At the r2SCAN level, Zn2(SeO3)F2 (Pnma, No. 62) shows a hole mass (along a) of 2.8 m_e, a hole mass (along b) of 4.1 m_e and a hole mass (along c) of 22 m_e.